First-principles data

1. Ti4Mn2BeOs intermetallic [P4/mmm]: PET-OMat-S (machine-learned potential) energy of mixing from Ti2MnOs and Ti2MnBe in the Fm-3m structure 14.87 meV/atom